Formula; Symmetry; System; Theory; Remark; Result
OH-terminated amorphous InGaZnO4 (6.9 OH nm⁻²); -; "O atom (in C5H8InO3; bonded to H and In; accepting an H bond from O) of the adsorbed product of the step O-In(acac)2* + H2O → O-In(OH)(acac)* + Hacac (earlier: In(acac)3 binds at O-H and loses acac as Hacac), adsorbed at a surface density of 0.86 × 10¹⁴ per cm²"; r2SCAN ΔSCF on r2SCAN+rVV10 geometries; "not checked against measurements; one small patch, and a learned potential made the glass; the surface is metastable, as it has a lower form; the product may have lower forms"; "O 1s binding energy shift relative to O bonded to 2 H in gas-phase H2O -4.00 eV; initial-state O 1s chemical shift referenced to O bonded to 2 H atoms in the free H2O molecule -1.02 eV; final-state contribution to the O 1s core-level shift relative to O bonded to 2 H in gas-phase H2O -2.98 eV"
α-quartz SiO2; P3221; Sn on Si's site next to interstitial O, charge 0, atom: O with 1 O at 1.52 Å and 1 Sn at 1.97 Å, part of the defect; r2SCAN ΔSCF; such values missed their lab check; "binding-energy shift of the O 1s photoemission peak from its position in the defect-free material 0.43 eV; initial-state O 1s binding-energy shift with respect to the pristine crystal 1.49 eV; final-state relaxation contribution to the O 1s BE shift from the perfect-lattice value -1.06 eV"